Computed values

Q: What does r2SCAN give for Y₁₂Ni₆Zn [Im3̄]?
A: The electric field gradient V_zz at Zn is 0.00 ×10²¹ V/m².

Task: estimate the r2SCAN+rVV10 result for C₁₁H₁₁N₃O₇ [P1̄].
Answer: convex hull distance ΔE_hull 204 meV atom⁻¹, E_coh 5.01 eV atom⁻¹ and density 1.64 g/cm3